With DFT (r2SCAN), we obtain for SnGe6Se5Te2 (Imm2) a calculated VBM–CBM gap of 0.20 eV.

With DFT (r2SCAN), we obtain for Cd substituting for Ge in chalcopyrite ZnGeP2 (I-42d) (1 in 8) a ΔE_sub of 1.63 eV.

With mTASK, we obtain for ZrNiCuAl (F-43m) an electronic density of states near the Fermi level (within about 0.2 eV) of 0.380 states/eV per atom and a ⟨vF⟩ of 4.346 10⁵ m/s.

Calculations on the (010) surface of WPt5 (Cmmm) (17.6 Å film) with EAM (force field) yield a surface energy per unit area of 1.93 J m-2.

With SevenNet-l3i5 (machine-learned potential), we obtain for GaGeSb (R-3m) a ΔEf of -0.05 eV atom⁻¹.

Calculations on Cl on the S site (Cl_S) in Ta14AuS2 (R-3) (substitution level 1/4) with hybrid DFT (HSE06) yield an electronic density of states near the Fermi level (within about 0.4 eV) of 0.509 states/eV per atom.

Calculations on neutral S on the vanadium site (S_V) (14-fold site) in V2S (P4/nmm) (supercell size: 24 atoms, chemical potential limit: V-rich) with DFT (LDA) (remark: doubtful: it includes the strain energy of another functional's geometry) yield a formation energy of 2.27 eV.

Calculations on Se on the S site (Se_S) (next to 2 Ba and 4 Sr) in ordered Ba0.25Sr0.75S (Cmmm) (substitution level 1/16) with hybrid DFT (HSE06) yield a calculated widest gap in the density of states around EF of 3.288 eV and a calculated E_LUMO − E_HOMO of 3.288 eV.

With SOGGA11, we obtain for C substituting for N (site 4 of 4) in Ti5VN3 (Cmmm) (1 in 12) an electronic density of states near the Fermi level (within about 0.4 eV) of 0.582 states/eV per atom.

Calculations on neutral interstitial vanadium in PbVAsO6 (P312) (27-atom supercell) with hybrid DFT (HSE06) (remark: doubtful) yield a calculated widest gap in the density of states around EF of 2.135 eV.

With hybrid DFT (HSE06), we obtain for P on the O site (P_O) (next to 1 Ge) in Bi2Ge3O9 (P63/m) (substitution level 1/18) a calculated E_LUMO − E_HOMO of 1.918 eV, a total magnetic moment per cell of 1 μB and a highest spin magnetic moment among all atomic sites of 0.464 μB.

With HISS+SOC, we obtain for the (11-20) surface of BaTiF6 (R-3m) (3.7 Å film) a calculated minimum direct band gap of 8.142 eV.

With DFT-PBEsol, we obtain for the (10-10) surface of MnAl5 (P6322) (12.4 Å film) (remark: doubtful) a mean nearest-neighbour (NN) spacing of 2.572 Å, a geometric slab thickness excluding atomic radii of 11.24 Å and a smallest interatomic separation of 2.371 Å.

Calculations on LaRu2Sb2(1 0 1) surface (I4/mmm) (thickness t = 8.2 Å) with DFT-PBEsol yield an electron work function of 4.54 eV.

With DFT (r2SCAN), we obtain for Ba3Ru2NiO9 (P-3m1) (remark: not the ground state) a unit-cell edge length a of 5.679 Å and a c-axis lattice parameter of 6.960 Å.

Calculations on Sb substituting for Se (next to 1 Cu and 2 In) in CuIn4AlSe8 (P-42m) (1 in 16) with DFT (r2SCAN) yield a unit-cell edge length a of 5.859 Å, a c-axis lattice parameter of 11.40 Å, a mean distance between the dopant and its 3 nearest neighbours of 2.705 Å and a ΔV/V (per-atom volumes) of 1.573 %.